{"formula": "monoclinic Ge1 In2 Te6", "sg": "C2/c", "case": "(10-1) facet", "xc": "r2SCAN+rVV10", "surface energy [J/m²]": 0.2}
{"formula": "orthorhombic uranium tungsten nitride (UW₂₃N₄₈)", "sg": "C222", "case": "(010) facet", "xc": "r2SCAN", "surface energy [J/m²]": 1.4}
{"formula": "tetragonal yttrium niobium oxide (Y₂Nb₂O₇)", "sg": "I4₁md", "case": "(100) facet", "xc": "r2SCAN", "surface energy [J/m²]": 1.2}
{"formula": "tetragonal ZrZn₂Al intermetallic", "sg": "P4/mmm", "case": "(111) facet", "xc": "PBEsol", "surface energy [J/m²]": 1.9}
{"formula": "LuCuO3", "sg": "Pnma", "case": "(111) surface", "xc": "r2SCAN+U+rVV10", "remark": "may be polar", "surface energy [J/m²]": 1.8}
{"formula": "hexagonal WIr₆ intermetallic", "sg": "P6₃/m", "case": "(21-30) facet", "xc": "r2SCAN", "surface energy [J/m²]": 2.8}
{"formula": "cubic tantalum iridium germanide (TaIrGe)", "sg": "F-43m", "case": "(331) facet", "xc": "r2SCAN", "remark": "may be polar", "surface energy [J/m²]": 2.5}
{"formula": "monoclinic Hg2 In3 S12 Sc1 Sn2", "sg": "C2/m", "case": "(11-2) facet", "xc": "r2SCAN+rVV10", "surface energy [J/m²]": 0.5}
{"formula": "Li2H4TeO6", "sg": "C2/c", "case": "(110) surface", "xc": "r2SCAN+rVV10", "surface energy [J/m²]": 0.5}
{"formula": "monoclinic Hf1 Nb2 Os2 Ta2 W12", "sg": "C2/m", "case": "(60-1) facet", "xc": "r2SCAN", "surface energy [J/m²]": 3.5}
{"formula": "Y7Ga16Bi", "sg": "P6/mmm", "case": "(11-22) surface", "xc": "r2SCAN", "surface energy [J/m²]": 1.1}
{"formula": "cubic barium iridium arsenide (BaIr₄As₁₂)", "sg": "Im-3", "case": "(110) facet", "xc": "r2SCAN+rVV10", "surface energy [J/m²]": 1.1}